Simulation summary

formula; space group; case; method; remark; result
TiSi2; Fddd; Co migration by the vacancy mechanism, on Ti's site, paired with a vacancy of Ti, axes a < b < c, rich limits set by the pure elements or spontaneous vacancies, ignoring other compounds; RPBE on r²SCAN geometries; "the same calculation in r2SCAN missed its lab check; a structure wasn't relaxed in its final electronic state; an upper bound; diffusion in real samples may be far faster"; "Ti-rich activation energy for diffusion via equilibrium vacancies 7.31 eV; Si-rich activation energy for diffusion via equilibrium vacancies 5.77 eV"
CH3CH2CHC adsorbed on Ru(0001); -; -; optB88-vdW//rev-vdW-DF2; the same calculation in rev-vdW-DF2 missed its lab check; formation energy referenced to gas-phase CH4 and H2 2.29 eV
monoclinic hafnia; P21/c, No. 14; W replacing Hf, charge +1, spin 1/2, about C1 symmetry, nucleus: W with 7 O at 1.91 to 2.21 Å, part of the defect and with the most spin; hybrid DFT (HSE06); -; "site spin magnetisation (Voronoi-cell integration) 0.764 electrons; site-projected net spin of s character (PAW sphere) 0.041 electrons; p-projected spin magnetization within the atom's PAW sphere 0.003 electrons; integrated d spin density inside the atomic PAW sphere 0.743 electrons"
isolated system of one neutral silicon atom and one neutral bismuth atom; -; lowest electronic state found; scalar-relativistic r²SCAN; -; "highest occupied molecular orbital energy at a separation of 2 Å -6.04 eV; highest occupied molecular orbital energy at a separation of 2.2 Å -5.71 eV"